VFe₁₁Si₄ (R-3m, rhombohedral)
functional: r2SCAN
maximum spin moment within an atomic sphere: 2.70 μB

HfTi5In2 (I4/mmm)
functional: r2SCAN
maximum spin moment within an atomic sphere: 1.09 μB

MnGe₂I₆ (P-31m, trigonal)
functional: r2SCAN+U+rVV10
maximum spin moment within an atomic sphere: 4.62 μB

Y₄CoAu (P-1, triclinic)
functional: r2SCAN
maximum spin moment within an atomic sphere: 1.14 μB